Computed values

| formula | space group | case | method | remark | result |
|---|---|---|---|---|---|
| Mg6GeO8 | Fm-3m | - | DFT-r2SCAN | - | bulk modulus K 151 GPa |
| Sn2Si15 | P2221 | - | r2SCAN+rVV10 | - | density 2.95 g/cm³; energy of cohesion 4.61 eV atom⁻¹ |
| Sr2MnFe3As4 | P42/mcm | - | DFT-r2SCAN | - | volume per atom 20.4 A^3/atom |
| Ba2YInO5 | Ima2 | - | DFT-r2SCAN | - | heat of formation -2.86 eV atom⁻¹ |
| Ra2ZrTaO6 | R-3m | - | DFT-r2SCAN | - | volume per atom 14.7 A^3/atom |
| Tb6Zr6N11 | Cm | - | DFT-r2SCAN | 4f moments left out | magnetic moment 0.00 μB per atom |
| NaCuHgHfO4 | P2/c | - | DFT-r2SCAN | - | volume per atom 14.7 A^3/atom |
| Cs3WAsSe3(001) surface | Pnma | - | DFT-r2SCAN | - | γ_surf 0.20 J m-2 |
| Ca3AlO | Pm-3m | (211) surface | DFT-r2SCAN | - | E_vac − EF 2.81 eV |
| CsSbTe2 | R3m | - | r2SCAN+rVV10 | - | Wulff shape flatness 1; particle elongation (Gibbs–Wulff construction) 1.13 |
| BaLa6O4(PO4)4 | P-1 | - | DFT-HSE06 | - | calculated direct gap Eg^dir 6.66 eV; density 5.25 g/cm³; formation energy ΔEcp relative to the most competing phases 21 meV atom⁻¹ |
| WAlB | I41/amd | - | DFT-r2SCAN | - | bulk modulus K 245 GPa |
| HfGeSi | Cmcm | - | DFT-r2SCAN | - | heat of formation -0.53 eV atom⁻¹ |
| Cu2Mg7Ti9N18 | C2/m | - | DFT-r2SCAN | the magnetic order is undecided | largest atomic magnetic moment 0.51 Bohr magnetons; volume magnetization μ0M 0.07 T; absolute value of the spin polarization at EF 100 %; magnetic energy difference ΔE = E_other − EFM (lowest-energy other order) 0.0 meV per magnetic atom |
| CsRbBa3RhTa3O13 | Cmcm | - | r2SCAN+rVV10 | - | bulk modulus K 112 GPa |
| MgAuGa | P-62m | - | DFT-r2SCAN | - | bulk modulus K 88 GPa |
| BaRh2Sb2 | P4/nmm | - | r2SCAN+rVV10 | - | volume per atom 22.9 A^3/atom |
| Ag2Nb7O19 | C2 | - | DFT-r2SCAN | - | density 5.69 g/cm³; formation energy ΔEcp relative to the most competing phases 35 meV atom⁻¹; energy of cohesion 6.26 eV atom⁻¹ |
| BaSr2La2YTe6 | R-3m | - | r2SCAN+rVV10 | - | γ (most stable face and termination) 0.55 J m-2 |
| LiSr7Ir16O48 | Cm | - | DFT-r2SCAN | - | bulk modulus K 94 GPa |
| RhIrSb(013) surface | Pnma | - | DFT-r2SCAN | - | γ_surf 1.19 J m-2 |
| K16Ti15OsS40 | P1 | - | r2SCANh | - | calculated band gap including spin-orbit coupling 1.43 eV; density 2.69 g/cm³; formation energy ΔEcp relative to the most competing phases 43 meV atom⁻¹ |
| PtIn(10-10) surface | P6/mmm | - | DFT-r2SCAN | - | E_vac − EF 4.24 eV |
| Na3PO3S | R3c | - | DFT-r2SCAN | - | volume per atom 14.9 A^3/atom |